Simulation summary

At the LDA level, L10 CoNi (P4/mmm) (remark: doubtful: it includes the strain energy of another functional's geometry) shows an energy relative to the R-3m ordering of 0.386 meV/atom. At the PBEsol level, PtPd (Fd-3m) (remark: doubtful: it includes the strain energy of another functional's geometry) shows an energy relative to the R-3m ordering of 1.047 meV/atom. According to r2SCAN, orthorhombic potassium bismuth sulfide (Imma) has an energy relative to the R-3m ordering of 146.2 meV/atom. At the WC level, FeCoSi4 (Fd-3m) (remark: doubtful: it includes the strain energy of another functional's geometry) shows an energy relative to the R-3m ordering of 0.441 meV/atom. According to rVV10, orthorhombic ordered Ta$_{0.5}$Nb$_{0.5}$C (Imma) (remark: doubtful: it includes the strain energy of another functional's geometry) has an energy relative to the R-3m ordering of 2.479 meV/atom. According to EAM (force field), MgAl (Fd-3m) has an energy relative to the R-3m ordering of 0.235 meV/atom. According to PET-OMat-S (machine-learned potential), orthorhombic Nb$_{2}$CN (Imma) has an energy relative to the R-3m ordering of 16.58 meV/atom. At the PBE level, orthorhombic CoFe (Imma) (remark: doubtful: it includes the strain energy of another functional's geometry) shows an energy relative to the R-3m ordering of -0.145 meV/atom.